## Ba2Pb2As2O in No. 139, lattice parameters set to Ba2Ca2As2O values
HSE06 results
remark: without LO-TO splitting
highest optical phonon frequency at Γ: 154 cm⁻¹

## TlBiTe2 in No. 160
r2SCAN results
remark: without LO-TO splitting
highest optical phonon frequency at Γ: 118 cm⁻¹

## InSb3P2As2 in No. 8
PBEsol results
remark: without LO-TO splitting
highest optical phonon frequency at Γ: 312 cm⁻¹

## AgNi4Sn in No. 216
HSE06 results
remark: without LO-TO splitting
highest optical phonon frequency at Γ: 347 cm⁻¹

## Li2BaHfO4 in No. 121, lattice parameters set to Li2BaTiO4 values
r2SCAN results
remark: without LO-TO splitting
highest optical phonon frequency at Γ: 706 cm⁻¹

## Ba3HfZrTiO9 in No. 156, biaxial ε∥ = +1%, (0001) plane
PET-OMat-S+D3(BJ) (machine-learned potential) results
remark: without LO-TO splitting
highest optical phonon frequency at Γ: 759 cm⁻¹

## CuGa2AsSe2 in I-4m2
r2SCAN results
remark: without LO-TO splitting
highest optical phonon frequency at Γ: 269 cm⁻¹

## TiSe3 in No. 63, lattice parameters set to TiS3 values
r2SCAN+D3(BJ) results
remark: without LO-TO splitting
highest optical phonon frequency at Γ: 340 cm⁻¹

## NbCu2Al in No. 194
SevenNet-0 (machine-learned potential) results
remark: without LO-TO splitting
highest optical phonon frequency at Γ: 341 cm⁻¹

## InAl2PAs2 in No. 119
GFN1-xTB (tight binding) results
remark: without LO-TO splitting
highest optical phonon frequency at Γ: 396 cm⁻¹

## Bi4Se3O4 in Amm2, -2.4% biaxial strain in the (010) plane
HSE06 results
remark: without LO-TO splitting
highest optical phonon frequency at Γ: 436 cm⁻¹

## Heusler ScCo2Sn, (001) plane strained biaxially by +3%, remaining dimensions unchanged
r2SCAN results
remark: without LO-TO splitting
highest optical phonon frequency at Γ: 253 cm⁻¹

## LaCuSnS3 in No. 11
PBEsol results
remark: without LO-TO splitting
highest optical phonon frequency at Γ: 289 cm⁻¹

## ordered Zn0.5Cd0.5O in No. 123, uniaxial strain ∥ [001]: +1.2%
vdW-DF2 results
remark: without LO-TO splitting
highest optical phonon frequency at Γ: 407 cm⁻¹

## Ba3B2Ti3O12 in No. 189
r2SCAN+D3(BJ)-ATM results
remark: without LO-TO splitting
highest optical phonon frequency at Γ: 1333 cm⁻¹

## Hf2CoPtGe2 in No. 156
MACE-MPA-0 (machine-learned potential) results
remark: without LO-TO splitting
highest optical phonon frequency at Γ: 221 cm⁻¹